Simulation summary

## Sr2Ni2SnSi3 [Cm], +0.75% uniaxial strain along [100]
PBEsol results
volume per atom: 19.3 Å3/atom

## BAl3AsSb3 [P3m1]
PBEsol results
volume per atom: 25.3 Å3/atom